Simulation summary

PBE predicts that the (100) surface of ZrCuSiP (P4/nmm) (7.1 Å film) has a calculated band-gap energy of 0.00 eV.

LDA predicts that β-Si$_3$N$_4$ (0001) (7.3 Å thick film) has an ionization energy of 6.20 eV.

r²SCAN+rVV10 gives a 2D sheet of ZrSnS$_4$ (P2/m, monoclinic) (layer number N = 1) an electron affinity (EA) of 6.28 eV.

LDA gives neutral antisite Al on the In sublattice (site 2 of 2) in YAl$_2$In$_2$N$_5$ (R3m, rhombohedral) (40-site supercell) an average nearest-neighbor outward relaxation at the defect site of -0.133 angstrom and a largest displacement of a host atom of 0.138 angstrom.

MACE-MPA-0+D3(BJ) (machine-learned potential) predicts that a P-for-Se substitution in HfSn$_2$S$_5$Se (P3m1, trigonal) (site fraction 1/4) has an energy of substitution of 1.58 eV.

PET-OMat-S (machine-learned potential) predicts that wurtzite BP (11$\bar{2}$0) (7.9 Å thick film) has a surface energy per unit area of 1.70 J/m^2.

PBEsol predicts that Zr$_2$Ta$_5$C$_7$ (P$\bar{1}$, triclinic) has a unit-cell parameter a of 3.182 angstrom, a unit cell dimension b of 5.510 angstrom and a c of 9.537 angstrom.

PBE predicts that CuAlTe2 (P3m1) has an enthalpy of formation of -0.25 eV per atom.

optB88-vdW gives a neutral Te self-interstitial in TiSnS$_3$Te (P3m1, trigonal) (24-site supercell) a density of electronic states g(E) within roughly 0.4 eV on either side of the Fermi level of 0.378 states/eV per atom.

revTPSS predicts that w-BN (10$\bar{1}$0) (4.4 Å thick film) (remark: doubtful: it includes the strain energy of another functional's geometry) has a surface energy per unit area of -0.07 J/m^2.

PBE predicts that W substituting for Ti in TiNbCN (P3m1) (1 in 9) has a density of electronic states g(E) within roughly 0.4 eV on either side of the Fermi level of 0.340 states/eV per atom.

r2SCAN gives NbWSi$_4$ (100) (C2/m, monoclinic) (12.0 Å thick film) (remark: doubtful: it includes the strain energy of another functional's geometry) a surface energy per unit area of 2.18 J/m^2.